Compound	Space group	Case	Theory	Result	lab value
Ca3Ni4Ga4	I-43m	-	r2SCAN	volume 17.9 Å^3/atom	-
B7O9F3	R3	-	PBE	net magnetic moment μ 0.00 μ_B/atom	-
KCoH8	I-4m2, No. 119	-	HSE06	calculated bandgap energy 5.32 eV	-
Fe3Co	R-3m, No. 166	-	r2SCAN	volume 11.5 Å^3/atom	-
Li4CuB4	P-3m1, No. 164	-	PBE	net magnetic moment μ 0.00 μ_B/atom	-
VO2F	Cc, No. 9	-	r2SCAN+U+rVV10	volume 11.6 Å^3/atom	-
KCaBi	P4/nmm	-	DD-r2SCANH with spin-orbit coupling	smallest vertical gap relative to the band gap Eg, both from DD-r2SCANH 0.00 eV	-
Y2Ti2O5S2	I4/mmm	-	r2SCAN+rVV10	O p character of the valence band edge 9 %	-
LaThPSe3	P2_1/m, No. 11	-	r2SCAN+rVV10	volume 24.5 Å^3/atom	-
Tl3Mo2Br9	P1, No. 1	-	r2SCAN+rVV10	net magnetic moment μ 0.00 μ_B/atom	-
Cs2La3YCl14	P2_1/m, No. 11	-	HSE06	calculated bandgap energy 5.80 eV	-
PdSiBr7	P-1, No. 2	no spin	r2SCAN+rVV10	volume 30.8 Å^3/atom	-
LiNiO2	I4_1/amd, No. 141	-	r2SCAN	calculated density 4.99 g/cm³; decomposition energy ΔEd (compound minus competing phases) 33 meV/atom; cohesive energy Ec 4.50 eV atom⁻¹; density of states at the Fermi level 0.15 per eV per atom	LiNiO2 (layered, R-3m): density 4.7 g/cm³
Ba2CeTaO6	C2/m, No. 12	-	r2SCAN	calculated density 7.20 g/cm³; decomposition energy ΔEd (compound minus competing phases) -49 meV/atom; cohesive energy Ec 6.69 eV atom⁻¹	-
Cs2V2HF5	Amm2	element: V	r2SCAN+U+V (U and V by linear response)	maximum atomic moment m_max within r²SCAN+U+V 2.07 μ_B	-
Ba2CuO2Cl	P-3m1, No. 164	-	r2SCAN+rVV10	formation enthalpy -2.33 eV atom⁻¹	-
huntite (CaMg3(CO3)4)	-	-	r2SCAN	calculated bandgap energy 5.69 eV	-
FePtO4	P2_1/m, No. 11	-	r2SCAN	calculated density 8.32 g/cm³; cohesive energy Ec 4.57 eV atom⁻¹	-
DyCuS2	P3m1	-	vdW-DF3-opt2	formation enthalpy -1.47 eV atom⁻¹	-
MnTi2O4	I4_1/a, No. 88	-	r2SCAN+U	formation enthalpy -2.86 eV atom⁻¹	-
TbOs2SiB	I4mm, No. 107	-	PBE	volume 15.2 Å^3/atom	-
GaBr2	Pnna	-	r2SCAN+rVV10	formation enthalpy -0.82 eV atom⁻¹	-
HBSO5	I2_12_12_1, No. 24	-	PBE	calculated density 2.27 g/cm³; decomposition energy ΔEd (compound minus competing phases) 61 meV/atom; cohesive energy Ec 4.85 eV atom⁻¹	-
CdZnS2	Pna2_1, No. 33	-	r2SCAN	calculated density 4.51 g/cm³; decomposition energy ΔEd (compound minus competing phases) 6 meV/atom; cohesive energy Ec 3.00 eV atom⁻¹	-